F on O's site in amorphous In-Ga-Zn oxide (In:Ga:Zn = 5:1:6)
functional: HSE06
remark: a learned potential made the glass; not checked against measurements; some sites trap no further electrons; some of its traps are shallow in r2SCAN, and may ionise in a larger cell
σ of ε(+1/-1) over sites: 0.29 eV

Cl-for-O substitution in amorphous In-Ga oxide with 1 In to every 1 Ga
functional: HSE06
remark: a learned potential made the glass; not checked against measurements; some of its traps are shallow in r2SCAN, and may ionise in a larger cell
σ of ε(+1/-1) over sites: 0.36 eV

nitrogen substituting for oxygen in amorphous InGaZnO4
functional: HSE06 (relaxed in HSE06)
remark: a learned potential made the glass; not checked against measurements, and a related check on crystals missed
σ of ε(+1/-1) over sites: 0.23 eV
σ of ε(+1/0) over sites: 0.38 eV
σ of ε(0/-1) over sites: 0.31 eV
standard deviation over sites of the (+1/-1) transition level above the valence band maximum: 0.24 eV
standard deviation over sites of the (+1/0) transition level above the valence band maximum: 0.40 eV
standard deviation over sites of the (0/-1) transition level above the valence band maximum: 0.33 eV

V_O containing one H in amorphous In_3Ga_2Zn_1O_x
functional: HISS
remark: a learned potential made the glass; not checked against measurements; leaves out sites that trap nothing; some of its traps are shallow in r2SCAN, and may ionise in a larger cell
σ of ε(+1/-1) over sites: 0.17 eV
σ[ε(+1/-1)] over sites, any downhill hops included for each charge state: 0.17 eV